Calculated properties

Calculations on CdAu<sub>2</sub>F<sub>12</sub> in C2/c with r²SCAN yield a zz component of the Cd electric-field-gradient tensor in its principal axis system of -3.48 ×10²¹ V/m² and a (V<sub>xx</sub> − V<sub>yy</sub>)/V<sub>zz</sub> at the Cd site of 0.22. With r²SCAN, we obtain for Ta4Ni4Ir5 in I4/m a magnetic polarization J of 0.086 T and a spin polarisation at the Fermi level of -1 %. With r2SCAN+U, we obtain for BaSm<sub>2</sub>NiO<sub>5</sub> in Immm a hole mass along the a-axis of 0.76 m₀, a c-axis hole effective mass of 4.1 m₀ and a hole eff. mass (b direction) of 12 m₀. With r²SCAN, we obtain for Y<sub>2</sub>Ni<sub>3</sub>CuGa<sub>4</sub> in P-4m2 an interband part of Im ε(ω) at a photon energy of 0.5 eV of 97, an interband part of Im ε(ω) at a photon energy of 0.75 eV of 44, an interband part of Im ε(ω) at a photon energy of 1 eV of 24, an interband part of Im ε(ω) at a photon energy of 1.25 eV of 16, an interband part of Im ε(ω) at a photon energy of 1.5 eV of 14 and an interband part of Im ε(ω) at a photon energy of 2 eV of 12. With r2SCAN+U shifted to the HSE06 gap, we obtain for MgFeO(BO<sub>3</sub>) warwickite an index of refraction along a at a wavelength of 589 nm of 1.94, a refractive index at 589 nm for light polarized along b of 1.96 and a refractive index n<sub>c</sub> at 589 nm of 1.92. With r²SCAN, we obtain for MgSnF4 in C2/c a Pugh ratio (K/G) of 2.46, a longitudinal sound velocity of 5.08 km/s, a shear sound velocity of 2.61 km/s, an average acoustic velocity of 2.92 km/s, a Debye temperature θ<sub>D</sub> of 362 K and a κ<sub>L</sub>,min of 0.99 W/m·K. Calculations on NaMo<sub>2</sub>O<sub>2</sub>(PO<sub>4</sub>)(P<sub>2</sub>O<sub>7</sub>) in P2<sub>1</sub>/c with r2SCAN+U yield a theoretical E<sub>g</sub> (direct) of 2.55 eV. Calculations on Na<sub>2</sub>BeF<sub>4</sub> in P2<sub>1</sub>/c with r²SCAN yield a density-of-states mass of conduction electrons of 0.63 m₀, an effective density of states for electrons at room temperature of 1.2e+19 cm⁻³, an E<sub>CB2</sub> − E<sub>CB1</sub> of 2.11 eV, a hole effective mass of 45 m₀, a hole DOS mass m<sub>dh</sub> of 27 m₀ and a N<sub>V</sub> (300 K) of 3.5e+21 cm⁻³. With r²SCAN, we obtain for Rb<sub>2</sub>TiO<sub>3</sub> in Cmcm a first-neighbor distance r(Ti–O) of 1.77 Å and a first-neighbor distance r(Rb–O) of 2.88 Å. Calculations on Cs2NaAlAs2 in Ibam with r2SCAN+rVV10 yield a zz component of the Cs electric-field-gradient tensor in its principal axis system of -4.58 ×10²¹ V/m², a (V<sub>xx</sub> − V<sub>yy</sub>)/V<sub>zz</sub> at the Cs site of 0.35, an unsigned quadrupole coupling constant (QCC) of Cs of 0.380 MHz, a highest ν<sub>NQR</sub>(Cs) of 0.080 MHz, a zz component of the Na electric-field-gradient tensor in its principal axis system of 1.24 ×10²¹ V/m² and a (V<sub>xx</sub> − V<sub>yy</sub>)/V<sub>zz</sub> at the Na site of 0.53. Calculations on Pb<sub>2</sub>CdO<sub>2</sub>IBr in Cm with r2SCAN+rVV10 yield a mean Bader effective charge Q<sub>B</sub> of Pb of 1.28 e, a mean Bader effective charge Q<sub>B</sub> of Cd of 1.13 e, a mean Bader effective charge Q<sub>B</sub> of O of -1.23 e, a mean Bader effective charge Q<sub>B</sub> of I of -0.57 e and a mean Bader effective charge Q<sub>B</sub> of Br of -0.66 e. Calculations on Li<sub>2</sub>CuP<sub>2</sub>O<sub>7</sub> in C2/c with r²SCAN yield a density-of-states mass of conduction electrons of 16 m₀, an effective density of states for electrons at room temperature of 1.6e+21 cm⁻³, an energy distance to the next-lowest conduction band with the same spin orientation of 3.06 eV, a hole effective mass of 16 m₀, a hole DOS mass m<sub>dh</sub> of 13 m₀ and a N<sub>V</sub> (300 K) of 1.2e+21 cm⁻³. Calculations on Cs2NpI5Br in I4mm with r2SCAN+rVV10 yield a density-of-states mass of conduction electrons of 9.4 m₀, an effective density of states for electrons at room temperature of 7.2e+20 cm⁻³, an energy distance to the next-lowest conduction band with the same spin orientation of 0.00 eV, a hole effective mass of 5.0 m₀, a hole DOS mass m<sub>dh</sub> of 7.2 m₀ and a N<sub>V</sub> (300 K) of 4.9e+20 cm⁻³. With r²SCAN, we obtain for Mg<sub>7</sub>Ag<sub>2</sub>Ga in P3m1 a volume of 21 Å^3/atom. With r²SCAN, we obtain for GeOsS in Pmn2<sub>1</sub> a volume of 16 Å^3/atom. With r2SCAN+U, we obtain for K<sub>2</sub>GaNpCl<sub>6</sub> in R3 a volume of 33 Å^3/atom.